| Formula | System | Theory | Remark | As 3d binding energy shift relative to defect-free bulk in the initial-state approximation (single atom 1.1 Å from the defect centre) [eV] | Initial-state chemical shift of the As 3d binding energy with respect to the defect-free host, averaged over 2 atoms located 2.3 Å from the center of the defect [eV] | Initial-state chemical shift of the As 3d binding energy with respect to the defect-free host, averaged over 4 atoms located 3.3 Å from the center of the defect [eV] | Initial-state chemical shift of the As 3d binding energy with respect to the defect-free host, averaged over 2 atoms located 4.5 Å from the center of the defect [eV] |
|---|---|---|---|---|---|---|---|
| gallium arsenide GaAs | (As_{Ga} + As_{Ga}) complex, charge +2 | r2SCAN | such values missed their lab check; one k-point can split like atoms by about 0.3 eV | 0.78 | 1.89 | 1.05 | 0.74 |